PtCaSr2 (space group Cmcm) | r2SCAN+rVV10 | states at the Fermi level per eV per atom of its element (Sr 4d) 0.46 | states at the Fermi level per eV per atom of its element (Ca 3d) 0.27 | states at the Fermi level per eV per atom of its element (Pt 5d) 0.057
Hf6RuIn2 (space group P-62m) | r²SCAN | plasma frequency 3.18 eV | rms Fermi velocity 2.83 ×10⁵ m/s | resistivity times mean free path 15.8 ×10⁻¹⁶ Ω m² | lowest plasma frequency 1.94 eV | highest plasma frequency 4.77 eV | resistivity times mean free path along best axis 8.29 ×10⁻¹⁶ Ω m²
ordered FeSb0.5As1.5 (space group Pm) | r²SCAN | resistivity times mean free path along worst axis 122 ×10⁻¹⁶ Ω m² | spin polarisation of current 15 %
PuAc2O6 (space group Pnnm) | r²SCAN | energy above hull 57 meV/atom | cohesive energy 6.30 eV/atom | density 7.31 g/cm³ | formation energy with spin-orbit coupling -3.316 eV/atom
BiRuO4 (space group P21/c) | r2SCAN shifted to the HSE06 gap | computed onset above band gap 0.08 eV | onset of direct absorption at 10 per μm 1.57 eV | direct absorption at 589 nm 53 per μm | efficiency of an ideal solar cell 0.5 μm thick by direct absorption 30.1 %
BiMgO5P (space group P21/c) | r2SCAN shifted to the HSE06 gap + SOC | refractive index at 589 nm (at 43° from c) 1.90 | refractive index at 589 nm (at 20° from a) 1.95 | refractive index at 589 nm (along b) 1.96
Al4AuPt2 (space group C2/m) | r²SCAN | states at the Fermi level per eV per atom of its element (Pt 5d) 0.15 | states at the Fermi level per eV per atom of its element (Au 5d) 0.066 | states at the Fermi level per eV per atom of its element (Al 3p) 0.32
IrFe2Cr (space group I-4m2) | r²SCAN | electrons per atom (filled shells, Cr 3d) 5.0 | band centre from the Fermi level (filled shells, Cr 3d) -2.49 eV | electrons per atom (filled shells, Fe 3d) 6.6 | band centre from the Fermi level (filled shells, Fe 3d) -3.21 eV | electrons per atom (filled shells, Ir 5d) 8.1 | band centre from the Fermi level (filled shells, Ir 5d) -3.34 eV